At the r2SCAN+U shifted to the HSE06 gap level, V2O3F (Cmcm, no. 63) shows an a-axis refractive index at 589 nm of 3.37, a b-axis refractive index at 589 nm of 2.99 and a RI at 589 nm (along c) of 3.16. According to r2SCAN shifted to the HSE06 gap, ScAuO2 (P63/mmc, no. 194) has an ordinary refractive index at 589 nm of 2.80 and a RI at 589 nm (along c) of 2.41. According to r2SCAN shifted to the HSE06 gap, Ag6Si2O7 (C2/m) has a b-axis refractive index at 589 nm of 2.20, a n (λ = 589 nm, E at 22° to a) of 2.23 and a refractive index (589 nm, 38° from c) of 2.28. At the r2SCAN shifted to the HSE06 gap level, PdCuCaF6 (P42nm, no. 102) shows an ordinary refractive index at 589 nm of 1.64 and a RI at 589 nm (along c) of 1.66. According to r2SCAN+rVV10 shifted to the HSE06 gap, ZnSb2H4F16 (P-1, no. 2) has a n(589 nm) at 36° from the b axis of 1.43, a n (λ = 589 nm, E at 29° to a) of 1.44 and a refractive index (589 nm, 18° from c) of 1.46. At the r2SCAN+rVV10 shifted to the HSE06 gap level, AsI3F6 (P-1, no. 2) shows a n (λ = 589 nm, E at 49° to a) of 1.68, a n(589 nm) at 42° from the b axis of 1.88 and a refractive index (589 nm, 32° from c) of 2.48. At the r2SCAN+rVV10 shifted to the HSE06 gap level, ThSO7Te (P21/c, no. 14) shows an index of refraction at 589 nm approximately perpendicular to the bc-plane of 1.87, a b-axis refractive index at 589 nm of 1.92 and a refractive index (589 nm, 5° from c) of 1.97. According to r2SCAN+U shifted to the HSE06 gap, MnK2Si3O8 (P1, no. 1) has a n(589 nm) at 31° from the b axis of 1.57, a refractive index (589 nm, 36° from c) of 1.58 and a refractive index (589 nm, 54° from c) of 1.58. At the r2SCAN shifted to the HSE06 gap level, PuK2Cs2O6 (C2/m, no. 12) shows a n (λ = 589 nm, E at 7° to a) of 1.88, a RI at 589 nm (close to the ab-plane normal) of 1.91 and a b-axis refractive index at 589 nm of 1.91. According to r2SCAN+rVV10 shifted to the HSE06 gap, C16H6O10Ti2 (I4122) has an ordinary refractive index at 589 nm of 1.54 and a RI at 589 nm (along c) of 1.79. According to r2SCAN+U+rVV10 shifted to the HSE06 gap, In2MnCl4 (Pbam, no. 55) has an a-axis refractive index at 589 nm of 2.29, a b-axis refractive index at 589 nm of 2.31 and a RI at 589 nm (along c) of 2.59. At the r2SCAN+U shifted to the HSE06 gap level, MnSO4 (P-1, no. 2) shows a n(589 nm) at 31° from the b axis of 1.63, a refractive index (589 nm, 46° from c) of 1.66 and a n (λ = 589 nm, E at 11° to a) of 1.67. According to r2SCAN+U+rVV10 shifted to the HSE06 gap, SnMnTl2I6 (R3, no. 146) has an ordinary refractive index at 589 nm of 2.68 and a RI at 589 nm (along c) of 2.60. According to r2SCAN+rVV10 shifted to the HSE06 gap, CsAs2Se4 (P-1, no. 2) has a n(589 nm) at 24° from the b axis of 2.87, a refractive index (589 nm, 28° from c) of 4.30 and a n (λ = 589 nm, E at 19° to a) of 4.41. At the r2SCAN+U shifted to the HSE06 gap level, Fe6OF11 (P1, no. 1) shows a refractive index (589 nm, 28° from c) of 1.62, a n (λ = 589 nm, E at 41° to a) of 1.64 and a n(589 nm) at 37° from the b axis of 1.79. At the r2SCAN shifted to the HSE06 gap level, Ag3BiF7 (Cm) shows a b-axis refractive index at 589 nm of 0.76, a refractive index (589 nm, 3° from c) of 1.61 and an index of refraction at 589 nm approximately perpendicular to the bc-plane of 1.77.